Simulation summary

When AgW5 [#65] is calculated with DFT (r2SCAN), the density of states N(E) averaged over approximately EF ± 0.2 eV is 0.786 states/eV per atom.
When a (110) film of MnAu8Cu2 (about 8 Å thick (on the ordered crystal's own axes), with Ag for the outermost Au) is calculated with hybrid DFT (HSE06), the density of states N(E) averaged over approximately EF ± 0.2 eV is 0.270 states/eV per atom and the maximum local spin moment is 4.552 μB.
We ran HSE12s on the (110) surface of Au2YMg [#123] (4.8 Å film) (remark: doubtful) and found that its density of states N(E) averaged over approximately EF ± 0.2 eV is 0.683 states/eV per atom.
We ran DFT (PBEsol) on the (110) surface of NiSbO2 [C2221] (8.8 Å film) and found that its density of states N(E) averaged over approximately EF ± 0.2 eV is 0.181 states/eV per atom, its spin polarisation in the vicinity of the Fermi level is -78.80 % and its maximum local spin moment is 0.884 μB.
When the (001) surface of Zr2BN [#63] (9.5 Å film) is calculated with r2SCAN+SOC, the density of states N(E) averaged over approximately EF ± 0.2 eV is 0.416 states/eV per atom.
We ran hybrid DFT (HSE06) on the (11-20) surface of IrSb [P63/mmc] (8.0 Å film) (remark: doubtful) and found that its density of states N(E) averaged over approximately EF ± 0.2 eV is 0.410 states/eV per atom.
When the (110) surface of ordered Mg0.5Zn0.5Sc [#123] (4.7 Å film) is calculated with DFT (r2SCAN), the density of states N(E) averaged over approximately EF ± 0.2 eV is 1.062 states/eV per atom.
When SnZr4C2Sb [#187] is calculated with r2SCAN+SOC, the density of states N(E) averaged over approximately EF ± 0.2 eV is 0.479 states/eV per atom.